With r2SCAN+rVV10, we obtain for a surface Mo atom (bonded to 10 Mo, and to C of the adsorbate; level with the adsorbate-free surface's top heavy atom; one of 2 alike) beside intact adsorbed NiCp2 on clean Mo(110) (θ = 0.89 nm⁻²) (remark: partly dissociated, with a bond stretched by over 18%; at best metastable, as a reacted form is lower) a shortest Mo–Mo bond length of 2.64 Å, an upper end of the Mo–Mo bond-length range of 3.16 Å and a surface–adsorbate Mo–C bond length of 2.40 Å.